Simulation summary

Q: What does DFT-r2SCAN give for the (001) facet of ThBiSe [P4/nmm] (t_film = 8.7 Å)?
A: The surface energy is 0.68 J/m2.